Calculated properties

Crystal  Symmetry  Theory  Result
GaIrSr$_{3}$  #59  DFT (r2SCAN)  reflection dip wavelength λ$_{dip}$ 500 nm; R at the reflectance dip 40 %
In$_{11}$Y$_{3}$  #71  DFT (r2SCAN)  bare plasma frequency ω$_{pl}$ 4.16 eV; square root of the mean-square Fermi velocity 6.23 ×10⁵ m/s; resistivity–mean free path product (ρλ) 19.3 ×10⁻¹⁶ Ω m²; lowest free-carrier plasma energy 3.86 eV; plasma frequency along the direction where it is highest 4.58 eV; ρ × λ (best axis) 16.6 ×10⁻¹⁶ Ω m²